First-principles data

Calculations on AlCuIrZr (No. 216) with DFT-r2SCAN yield an enthalpy of formation of -0.72 eV per atom.
With DFT-r2SCAN, we obtain for Cu$_4$PdCa$_2$Ge$_3$ (No. 115) an a-axis lattice constant of 4.110 Å and a unit-cell parameter c of 10.16 Å.
With PET-MAD-S 1.6 (machine-learned potential), we obtain for ordered Au$_4$AgIn$_{0.5}$Ga$_{0.5}$ (No. 12) an atomic volume of 17.8 Å3/atom.
With DFT-r2SCAN, we obtain for strontium substituting for potassium (Sr$_\text{K}$) in In$_2$KClBr$_2$ (No. 139) (1 in every 5 substituted) an a-axis lattice constant of 4.616 Å, a unit-cell parameter c of 19.84 Å, a mean distance between the dopant and its 6 nearest neighbours of 2.998 Å and a volume change per atom of 0.810 %.
With DFT-HSE06, we obtain for gold substituting for iridium (Au$_\text{Ir}$) in Ir$_3$Y$_5$ (No. 193) (1 in every 12 substituted) a near-Fermi-level density of states (DOS, window half-width ≈ 0.4 eV) of 0.606 states/eV per atom.
Calculations on Ni$_2$MnPt$_6$Fe$_3$ (No. 12) with DFT (LDA) (remark: not the ground state; doubtful: it includes the strain energy of another functional's geometry) yield an enthalpy of formation of -0.10 eV per atom.
Calculations on a neutral N-on-C antisite (site 2 of 2) in Ta4WC2N3 (Cm) (30-atom cell, from the pure elements) with optPBE-vdW (remark: doubtful: it includes the strain energy of another functional's geometry) yield an energy of formation of -1.81 eV.
With DFT-r2SCAN, we obtain for hafnium substituting for niobium (Hf$_\text{Nb}$) in Mo$_3$Nb (No. 123) (1 in every 8 substituted) a near-Fermi-level density of states (DOS, window half-width ≈ 0.4 eV) of 0.527 states/eV per atom.